Simulation summary

Formula, System, Method, Remark, Thermochemical reaction threshold ΔE(0 K) [eV]
dissociative attachment process e + InCl2(NC4H8) → Cl⁻ + InCl(NC4H8) in the gas phase, ligand: pyrrolidino, r2SCAN-D4//ωB97X-D3(BJ), not checked against measurements, -0.08
the gas-phase dissociative ionization e⁻ + TeBr(NH2) → TeBr⁺ + NH2 + 2 e⁻, -, r2SCAN-D4//ωB97X-D3(BJ), not checked against measurements, 10.76
fragmentation of vapor-phase CF3OCH3 on electron capture into a structurally rearranged CH3OCF2⁻ ion and a neutral fluorine atom, parent molecule: methyl trifluoromethyl ether, B2GP-PLYP-D3(BJ)//ωB97X-D3(BJ), not checked against measurements, 1.46
ionizing collision of an electron with a free GaH(NH2)2 molecule producing Ga(NH2)2 + H⁺ + 2e, -, CCSD(T)//ωB97X-D3(BJ), not checked against measurements, 17.19
gas-phase dissociative electron attachment e⁻ + MoCpCl2 → MoCpCl + Cl⁻, -, PBE0-D3(BJ)//ωB97X-D3(BJ), not checked against measurements, 0.39
gas-phase dissociative ionization e⁻ + ZrCl(NMe2) → ZrCl⁺ + NMe2 + 2 e⁻, -, PBE0-D3(BJ)//ωB97X-D3(BJ), not checked against measurements; a ground state's spin is unsure, 10.53
gas-phase dissociative electron attachment e⁻ + Nb(NtBu)F2 → Nb(NtBu)F + F⁻, -, PBE0-D3(BJ)//ωB97X-D3(BJ), not checked against measurements, 3.06
polar dissociation of an isolated NbCl5(NH3) molecule to NbCl4(NH3)⁺ and Cl⁻ by electron impact, -, B2GP-PLYP-D3(BJ)//ωB97X-D3(BJ), not checked against measurements, 6.77
gas-phase dissociative electron attachment e⁻ + WF5(NHMe) → WF4(NHMe) + F⁻, -, r2SCAN-D4//ωB97X-D3(BJ), not checked against measurements, 1.49
the gas-phase dissociative ionization e⁻ + GeO → Ge + O⁺ + 2 e⁻, -, CCSD(T)//ωB97X-D3(BJ), not checked against measurements; an atom's spin-orbit lowering may be too small, 20.30
the gas-phase dissociative ionization e⁻ + SiOCl → SiCl⁺ + O + 2 e⁻, -, ωB97M-V//ωB97X-D3(BJ), not checked against measurements, 12.67
gas-phase dissociative ionization e⁻ + HfCl4(NCMe) → HfCl3(NCMe)⁺ + Cl + 2 e⁻, NCMe: acetonitrile, PBE0-D3(BJ)//ωB97X-D3(BJ), not checked against measurements, 10.48
ionizing collision of an electron with a free TeOF2 molecule producing TeF2 + O⁺ + 2e, -, CCSD(T)//ωB97X-D3(BJ), not checked against measurements, 17.94
gas-phase electron-impact dissociative ionization e + IrH(PF3)4 → IrH(PF3)3⁺ + PF3 + 2e, -, r2SCAN-D4//ωB97X-D3(BJ), not checked against measurements, 10.30
SiF2⁺ + O + 2e⁻ channel in electron ionization of gaseous SiOF2, -, ωB97M-V//ωB97X-D3(BJ), not checked against measurements, 15.88
gas-phase ion-pair formation e⁻ + BMe2(OH2) → BMe2⁻ + H2O⁺ + e⁻, -, r2SCAN-D4//ωB97X-D3(BJ), not checked against measurements, 12.75